Li3ScBr4Cl2 in C2 | diffusion Monte Carlo on cohesion (with LDA's fixed nodes, against r2SCAN) | change in cohesive energy on going from DFT to diffusion QMC 0.06 eV/atom